Simulation summary

formula & space group & system & method & remark & ω$_{max}$(Γ) [cm^-1] \\
\hline
InSn & Cmme & P = 1.5 GPa & DFT-PBE & without LO-TO splitting & 93 \\